F diffusion along the coincidence interface of Ir(111) with Si-terminated 3C-SiC(111), matched at 4:3 surface cells, rotated by 30°, SiC strained by 1.9% and 1.9% by RPBE (remark: the same calculation in r2SCAN missed its lab check; an idealized interface) => substitutional fluorine energy relative to the most stable fluorine state there 0.00 eV, energy of substitutional F paired with an Ir-site vacancy, relative to the lowest-energy F state there 0.01 eV, ΔE(F_i) relative to the most stable F state there 1.47 eV